Simulation summary

Task: estimate the GGA-PBEsol result for the band of the Si-H stretch of SiH bonded to three Si (the lower in wavenumber of 2 such; one mode per cell) at the reacting site after the step GaCl3(g) → GaCl2* + Cl* (at two bonded surface atoms (bare Si and bare Si)) on otherwise H-covered Si(110) (1.3 nm² cell) (remark: not checked against measurements; the product may have lower forms; rough, from few k-points).
Answer: infrared intensity per cell, sum of the two in-plane polarizations 130 km/mol

Q: What does r2SCAN+rVV10 give for the band of the antisymmetric Si-O stretch of OH bonded to Si (mixed with the bend of OH bonded to Si; 2 modes per cell) at the reacting site before the step O-H* + HfCl4 → O-HfCl3* + HCl on (0001) surface of α-quartz SiO2 bearing 9.7 geminal silanols per nm² (cell covering 1.4 square nanometres) (remark: not checked against measurements)?
A: The IR intensity per cell with the field normal to the surface is 2.7 km/mol.